Q: What does AM05 give for V4C2SnGe in No. 187 (remark: doubtful: the average over energy may be far from the value at the Fermi level itself, and can even change the other way)?
A: The density of states within about 0.2 eV of the Fermi level is 0.700 states/eV per atom.

Q: What does PBEsol give for BaMgAg2As2O8 in P-3?
A: The energy of formation is -1.62 eV/atom.

Q: What does r2SCAN give for ZrTaNi2Ge4 in No. 99 (+1.2% [001]/[100] shear strain)?
A: The density of states within about 0.2 eV of the Fermi level is 0.745 states/eV per atom, the energy relative to the unstrained cell is 0.738 meV/atom and the shear stress is 1.290 GPa.

Q: What does PET-MAD-S 1.6 (machine-learned potential) give for BaGa2Se4 in Cccm?
A: The volume is 29.3 Å³/atom.